* PdTiMoS6 (space group Cm), Sb substituting for S (site 4 of 6), 1 in 18: r2SCAN+D3(BJ) substitution energy 0.87 eV